carbon-depositing step CHC* → CH* + C* on the (111) face of nickel | rev-vdW-DF2 (remark: not checked against measurements) | ΔE_rxn (species adsorbed separately) 0.44 eV